Mn on the Ga site in hexagonal gallium nitride (charge +1, spin 3/2, about Cs symmetry, nucleus: Ga with 4 N at 1.93 to 2.00 Å, 3.16 Å from the atom with the most spin, mean of 2 alike) was studied in PBEsol on HSE06 geometries (remark: the isotropic part lacks core polarization), where its gallium-69 contact hyperfine constant equals 14.9 MHz and its dipolar hyperfine coupling T(⁶⁹Ga) (A∥ = A$_{iso}$ + 2T) equals 1.00 MHz. Within HSE06, Pd on Ga's site in zinc-blende GaAs [F-43m] (charge 0, spin 3/2, about Td symmetry, nucleus: Ga with 4 As at 2.45 to 2.46 Å, 3.99 Å from the atom with the most spin, mean of 12 alike) (remark: the ground state is unsure; the isotropic part lacks core polarization) is found to have a gallium-69 contact hyperfine constant of 7.27 MHz and a dipolar hyperfine coupling T(⁶⁹Ga) (A∥ = A$_{iso}$ + 2T) of 2.00 MHz. Within PBEsol on HSE06 geometries, a Li–Hf defect pair (Li$_{\mathrm{Zn}}$–Hf$_{\mathrm{In}}$) in IGZO (InGaZnO$_{4}$) [No. 10] (Ga and Zn ordered in rows, charge +1, spin 1/2, on the In site with 6 O at a mean 2.19 Å, about C1 symmetry, nucleus: Ga with 5 O at 1.86 to 2.11 Å, 1.97 Å from the atom with the most spin, the lower in isotropic coupling's size of 2 such) (remark: the isotropic part lacks core polarization) is found to have a gallium-69 contact hyperfine constant of -49.3 MHz and a dipolar hyperfine coupling T(⁶⁹Ga) (A∥ = A$_{iso}$ + 2T) of -0.68 MHz. A N–Mg defect pair (N$_{\mathrm{O}}$–Mg$_{\mathrm{Ga}}$) in beta-gallium(III) oxide [No. 12] (charge +3, spin 1/2, on the O site with 3 Ga at a mean 1.91 Å and the Ga site with 6 O at a mean 2.00 Å, about C1 symmetry, nucleus: Ga with 4 O at 1.77 to 1.98 Å, 2.58 Å from the atom with the most spin) was studied in HSE06 (remark: the isotropic part lacks core polarization), where its gallium-69 contact hyperfine constant equals 75.9 MHz and its dipolar hyperfine coupling T(⁶⁹Ga) (A∥ = A$_{iso}$ + 2T) equals 7.03 MHz.